compound & space group & case & theory & remark & result \\
\hline
orthorhombic TiWB2 & Amm2 & - & HSE06 & - & computed band gap 0.00 eV \\
AlB2-type NbB2 & - & -1.6% biaxial strain in the (10-10) plane & PBEsol & - & density of states within about 0.2 eV of the Fermi level 0.314 states/eV per atom; mean Fermi velocity 8.614 10⁵ m/s; energy relative to the unstrained cell 10.69 meV/atom; mean in-plane stress, positive in tension -11.34 GPa \\
cubic NiMnCr4Se8 & F-43m & - & r2SCAN & doubtful & volume 20.6 Å³/atom \\
MgZn3Se2STe & Pm & - & PBEsol & - & formation energy -0.75 eV/atom \\
LiAgGa2Se3Te & P1 & - & r2SCAN & - & computed smallest direct gap 1.682 eV \\
monoclinic NiAl3 & C2/m & +2% uniaxial strain along [100], other dimensions held & r2SCAN & - & mean distance to the nearest neighbour 2.582 Å; shortest distance from Al to its first shell of neighbours 2.558 Å; longest distance from Al to its first shell of neighbours 2.866 Å \\
rhombohedral BaLa2SnO6 & R3 & +3% uniaxial strain along [0001] & r²SCAN+SOC & - & volume 17.2 Å³/atom \\
hexagonal NaLuO2 & P63/mmc & -2% uniaxial strain along [1-100] & PBEsol & - & lowest optical phonon at the zone centre (negative if imaginary) 32.37 cm⁻¹; mean electronic relative permittivity 3.733; long-wavelength refractive index (mean over directions) 1.932 \\
BaCu3O4 & Cmmm & +2% biaxial strain in the (010) plane & r2SCAN & - & lowest optical phonon at the zone centre (negative if imaginary) 100.4 cm⁻¹ \\
tetragonal Sr3AsClBr2 & P4/mmm & - & HSE06 & - & computed smallest direct gap 2.318 eV; hole mass (harmonic mean over directions) 0.409 m_e; shear modulus (Hill average) 20.54 GPa; Young's modulus (Hill average) 50.70 GPa; elastic constant C11 77.04 GPa; elastic constant C12 10.52 GPa \\
monoclinic La2Ag3Ga & Cm & - & r2SCAN & - & computed band gap 0.00 eV \\
tetragonal MgCuGa & I4mm & on the lattice of MgPdGa & r2SCAN & - & resistivity times mean free path, ρλ (in the basal plane) 8.219 10⁻¹⁶ Ω m²; resistivity times mean free path, ρλ (along c) 11.68 10⁻¹⁶ Ω m² \\
Hg2Cd4S3Se3 & P3m1 & - & PBEsol & without LO-TO splitting & highest zone-center phonon frequency 283 cm-1 \\
Nb2RuMo2 & I4/mmm & - & HSE06 & - & density of states within about 0.2 eV of the Fermi level 0.511 states/eV per atom \\
orthorhombic Ge4SnTe5 & Immm & - & r2SCAN & - & density 6.264 g/cm³; mean distance to the nearest neighbour 2.976 Å; lattice constant a 4.274 Å; lattice constant b 6.063 Å; lattice constant c 21.43 Å; mean distance from the Ge site to its 6 nearest neighbours 3.012 Å \\
trigonal BAl2P2As & P3m1 & - & r2SCAN & - & volume 18.3 Å³/atom \\